Computed values

r²SCAN run on Co₃Ag₂Cu intermetallic [C2/m, no. 12] finished: density of states within about 0.2 eV of the Fermi energy = 0.574 states/eV per atom, spin polarization near E_F = -57.07 %, maximum local spin moment = 1.944 μB
GGA-PBEsol run on MgZnPb intermetallic [P6₃/mmc, no. 194] finished: volume per atom = 22 Å^3/atom
r²SCAN+rVV10 run on Pb₂SeBr₂ [R-3m, no. 166], uniaxially strained by -3.6% along [1-100], zero transverse strain finished: electron effective mass = 0.27 m_0
MACE-MPA-0 (machine-learned potential) run on Zn7Se5Te2 [R3m] finished: volume per atom = 25 Å^3/atom
GGA-PBEsol run on ScCu2O4 [I41/a] finished: volume per atom = 10 Å^3/atom
r²SCAN run on A15 iron finished: a-axis lattice constant = 4.578 Å, crystal density = 7.733 g cm⁻³, average nearest-neighbor distance = 2.356 Å; vs observed: Fe (Im-3m): density 7870 kg/m³ (at STP)
mBJ run on zinc indium aluminum sulfide (Zn₃InAlS₆) [R3, no. 146] finished: calculated direct band gap = 3.136 eV
PBEsol+D3(BJ)-ATM run on CaOF [C2/m], +1.2% biaxial strain in the (001) plane finished: volume per atom = 13 Å^3/atom